- beta-Si3N4, N vacancy defect (Vac_N), charge -2, spin 1/2, on the N site with 3 Si at a mean 1.74 Å, about Cs symmetry, nucleus: Si with 3 N at 1.79 to 1.82 Å and 1 Si at 2.47 Å, 2.47 Å from the atom with the most spin, mean of 2 alike: PBEsol on HSE06 geometries net spin on the atom (in its Voronoi cell) 0.176 electrons
- Ge-doped rutile TiO2 (7 Ge replacing Ti in 8 formula units), one quasi-random cell, stress-free, space group Immm, the ideal rutile cell's axes a ≤ b, single domain at 0 K and fixed strain: r²SCAN+rVV10 with PBEsol's Born charges and ε∞ (remark: this method missed its lab check; undoped rutile TiO2 comes out much too soft) mean static permittivity 16.8, static permittivity along a 18.4, static permittivity along b 18.4, static permittivity along c 13.7
- gaseous Mo(OH)4, name: tetrahydroxomolybdenum: ωB97M-V//ωB97X-D3(BJ) (remark: the singlet is spin-contaminated, so the true gap may differ much) electronic energy of the singlet relative to the triplet 0.23 eV
- RuO2 (P42/mnm), neutral O vacancy, removed O referred to the pure element: r2SCAN meta-GGA (remark: not checked against measurements; run without spin, though r2SCAN would give the crystal moments) formation energy 3.98 eV